Computed values

amorphous SiO₂ with 4.1 OH/nm², HfCl4 adsorbed on a full inhibitor layer of (dimethylamino)trimethylsilane (bound by SiMe3(NMe2) + H* → SiC3H9* + C2H7N; 2.8 per nm²), 1.45 nm² supercell by HSE06-D3(BJ)//r2SCAN+rVV10 (remark: not checked against measurements; one patch of a glass that a learned potential made; the slab has a lower form) => molecular ΔE_ads (negative for binding) -0.67 eV